NaMnAs (P4/nmm, no. 129) was studied in HSE06, where its theoretical bandgap energy equals 1.64 eV.